Calculated properties

Calculations on the reaction iPr-amd* + HI* → HiPr-amd* + I* on Co(0001) (HiPr-amd: N,N'-diisopropylacetamidine, iPr-amd: N,N'-diisopropylacetamidinate) with r2SCAN+rVV10//rev-vdW-DF2 (remark: not checked against measurements) yield a reaction energy at infinite separation of the adsorbed species of -1.61 eV.

Calculations on [MoF2(OH)(H2O)3](aq) (octahedral, S = 3/2) with ωB97M-V/SMD//B3LYP-D4 with no outer waters yield an E(HOMO) of -7.542 eV, a LUMO energy (may be a diffuse state) of 0.527 eV, a solvation energy from a continuum solvent model of -290.2 kJ/mol and a dipole moment of 20.71 D.

With r2SCAN+rVV10//rev-vdW-DF2, we obtain for TaCl4 in C2/m (remark: not checked against measurements) a ΔGf(200 °C) from Ta(s) and Cl2(g, 1 bar), harmonic approximation of -1.295 eV per atom, a ΔGf(300 °C) from Ta(s) and Cl2(g, 1 bar), harmonic approximation of -1.231 eV per atom and a ΔGf(400 °C) from Ta(s) and Cl2(g, 1 bar), harmonic approximation of -1.168 eV per atom.

With r2SCAN+rVV10, we obtain for one W atom on free-standing graphene with a divacancy rebuilt as three pentagons and three heptagons (where it lands, in a periodic sheet of 70 atoms) a φ on the metal-atom side of 4.42 eV.